Computed values

cubic C (space group Fd-3m), substitutional vanadium impurity, charge -1, spin 1, about Td symmetry, nucleus: C with 4 C at 1.54 Å, 3.56 Å from the atom with the most spin, mean of 6 alike
functional: HSE06
isotropic ¹³C hyperfine coupling a: 0.01 MHz
axial ¹³C hyperfine coupling b (A∥ = a + 2b): 0.46 MHz
net spin on the atom (in its Voronoi cell): 0.000 electrons

4H-SiC (space group P63mc), arsenic substitutional on silicon paired with a magnesium substitutional on silicon, 4H polytype, charge 0, spin 1/2, on the quasi-cubic site of Si and the quasi-cubic site of Si, about C1 symmetry, nucleus: C with 4 Si at 1.88 to 1.90 Å, 2.87 Å from the atom with the most spin, the lower in isotropic coupling's size of 2 such
functional: PBEsol on HSE06 geometries
isotropic ¹³C hyperfine coupling a: 10.7 MHz
axial ¹³C hyperfine coupling b (A∥ = a + 2b): 6.10 MHz
net spin on the atom (in its Voronoi cell): 0.057 electrons